film of cubic TmAu(110) on tetragonal dihafnium silicide (211) by r²SCAN+rVV10 -> W_sep 2.80 J/m2, shortest nearest-neighbour distance across the interface 2.59 Å, contact potential difference -0.69 eV
Pm-3m Ba3SnO(111) on P63/mmc MoTe2(0001) by r²SCAN+rVV10 (remark: this method failed a lab check: work of separation) -> W_sep 0.82 J/m2